Simulation summary

formula & space group & case & theory & result \\
\hline
HfSi5C6 & R3 & -3% biaxial strain in the (0001) plane & r2SCAN+D3(BJ) & average high-frequency dielectric constant 7.879; orientationally averaged refractive index in the long-wavelength limit 2.807; Δn (n_e − n_o) 0.083 \\
TiSi2C3 & P6_3mc & +3% uniaxial strain along [0001] & DFT (PBEsol) & frequency of the lowest Γ-point optical mode (negative values denote imaginary frequencies) 42.16 1/cm; average κ_L at room temperature 107.1 W/(m K); lattice thermal conductivity perpendicular to the c axis at room temperature 140.1 W/(m K); κ_L along the c axis at room temperature 41.08 W/(m K); direction-averaged lattice contribution to the thermal conductivity at room temperature with every element isotopically pure 118.9 W/(m K) \\